Y5Ru2 (space group C2/c), (11-1) surface | DFT (r2SCAN) | workfunction 3.0 eV
CdSn2As2 (space group R-3m), (0001) surface | DFT (r2SCAN) | workfunction 4.4 eV
alpha-manganese arsenide(10-12) (space group P63/mmc) | DFT (r2SCAN) | workfunction 4.4 eV
ThNbGe2(103) (space group Pnma) | r²SCAN+rVV10 | workfunction 4.0 eV
Ti2MnOs (space group Fm-3m), (210) surface | DFT (r2SCAN) | workfunction 3.9 eV
LiPd2Ag(114) (space group I4/mmm) | DFT (r2SCAN) | workfunction 4.5 eV
La2SnSb (space group Cmcm), (111) surface | DFT (r2SCAN) | workfunction 3.5 eV
La4Mg(105) (space group I4/mmm) | r²SCAN+rVV10 | workfunction 3.3 eV
TiB (titanium monoboride) (space group Pnma), (102)-oriented surface | DFT (r2SCAN) | workfunction 4.2 eV
Sc3MgAg4 (space group P4/mmm), (111) surface | DFT (r2SCAN) | workfunction 3.6 eV
WReB(100) (space group Fmmm) | DFT (r2SCAN) | workfunction 5.1 eV
Ba2O(102) (space group P4/nmm) | DFT (r2SCAN) | workfunction 2.1 eV
Mn5Ga(111) (space group Cmmm) | DFT (r2SCAN) | workfunction 3.8 eV
Sc2Tc(001) (space group I4/mmm) | DFT (PBEsol) | workfunction 3.1 eV
CaPt4Ga2(301) (space group P42/mnm) | DFT (r2SCAN) | workfunction 4.3 eV
Ni2VAl (space group Fm-3m), (331) surface, no spin | DFT (PBEsol) | workfunction 4.7 eV